DFT results

According to r2SCAN+rVV10, La2ThSi2 in P4/mbm has a density of 6.95 g/cm^3, an E_compound − E_competing phases of 60 meV/atom, an E_coh per atom of 5.54 eV per atom and a DOS at EF of 0.89 per eV per atom.
At the r²SCAN level, Rb2Pd2Pt in P-3m1 shows a V/N of 37.6 Å³/atom.